Calculated properties

| Compound | Space group | Method | Bulk modulus B_0 [GPa] | experiment |
|---|---|---|---|---|
| Ge2 S1 Se1 | R3̄m | PET-OMat-S (machine-learned potential) | 57 | - |
| Ge2 S1 Se7 Sn2 | Cm | PET-MAD-S 1.6+D3(BJ) (machine-learned potential) | 38 | - |
| hafnium oxide HfO₂ | P4₂/nmc | PET-OMat-S+D3(BJ) (machine-learned potential) | 187 | HfO2 (PbCl2 type, Pnma): bulk modulus 340 GPa |
| barium zirconium lead oxide Ba₃ZrPb₂O₉ | P3̄m1 | MACE-MPA-0 (machine-learned potential) | 118 | - |